Crystal  System  Theory  Remark  Isotropic C-13 hyperfine coupling of the atom with the most spin (charge state +1) [MHz]
C dangling bond (backed by three Si, a C adatom over a second-layer C) with added H near the interface of nitrided SiO2 on the polar faces of 4H-SiC  interface 1, 4H-SiC(0001) (Si face) against nitrided a-SiO2, site 0.4 Å into the SiO2  HSE  one site in one model; the defect moves or rebonds away from this site; this method missed its lab check  91.1